3C-silicon carbide, B_C–N_C complex, 3C polytype, charge +1, spin 1/2, about Cs symmetry, nucleus: C with 4 Si at 1.89 to 1.90 Å, 3.07 Å from the atom with the most spin, mean of 2 alike; PBEsol on HSE06 geometries; isotropic ¹³C hyperfine coupling a: 10.9 MHz; axial ¹³C hyperfine coupling b (A∥ = a + 2b): 7.47 MHz; net spin on the atom (in its Voronoi cell): 0.071 electrons
carbon (C) (Fd-3m, No. 227), Na_C, charge -2, spin 1/2, about C3v symmetry, nucleus: C with 4 C at 1.52 to 1.54 Å, 3.63 Å from the atom with the most spin, mean of 3 alike; HSE06; isotropic ¹³C hyperfine coupling a: 11.3 MHz; axial ¹³C hyperfine coupling b (A∥ = a + 2b): 1.76 MHz; net spin on the atom (in its Voronoi cell): 0.012 electrons; net s spin on the atom (in its PAW sphere): 0.002 electrons; net p spin on the atom (in its PAW sphere): 0.007 electrons